Within HSE06+BSE, ZrPbO₃ (space group Amm2, no. 38) is found to have a reflectivity at 589 nm of 19.10 % and a refractive index n (λ = 589 nm) of 2.552. Measurements on ZrPbO3 (Pbam) find a refractive index of 2.16 (at 589 nm, least principal value). Within DFT (r2SCAN), cubic PdS₂ (under an applied pressure of 4 GPa) is found to have a reflectivity at 589 nm of 21.92 %, a refractive index n (λ = 589 nm) of 2.375, a refractive index n (λ = 193 nm) of 1.921 and an imaginary part of the refractive index at 193 nm of 1.248.